Q: What does r²SCAN+rVV10 give for (1-ethyl-1,4-cyclohexadiene)(ethylbenzene)ruthenium adsorbed on a full inhibitor layer of trimethoxy(propyl)silane (bound by Si(nPr)(OMe)3 → SiC5H13O2* + CH3O*; 1.7 per nm²), less one molecule per cell, on pristine TiN(100) (1.78 nm² periodic slab model)?
A: The d(H_ads–Ti_surf), shortest is 2.50 angstrom, the z-position of the precursor Ru relative to the top heavy atom of the undisturbed layer is 0.6 angstrom and the adsorbate net charge from Bader analysis is -0.05 e.